r²SCAN predicts that RbLiCl2 (P4/nmm, No. 129) (+2.4% uniaxial strain along [001], other dimensions held) has a mean nearest-neighbor separation of 2.650 Å, a shortest Rb nearest-neighbour distance of 3.372 Å and a maximum first-shell Rb–neighbour separation r_max of 3.958 Å. r²SCAN predicts that CoNiCuAl2 (P3m1, No. 156) (+1.5% shear strain between [0001] and [1-100]) has a mean nearest-neighbor separation of 2.377 Å, a shortest Ni nearest-neighbour distance of 2.319 Å and a maximum first-shell Ni–neighbour separation r_max of 2.626 Å.